- CuAgCd2Ga2Se6 (P1): HSE06 alloy formation enthalpy from the Cm parent compounds AgCdGaSe3 and CuCdGaSe3 4.902 meV/atom